First-principles data

When EuFe$_2$Ni$_3$P$_3$ (Cmcm, orthorhombic) is calculated with PBE+U, the lattice parameter along the a axis is 3.576 Å, the length of lattice vector b is 11.83 Å and the c is 11.40 Å.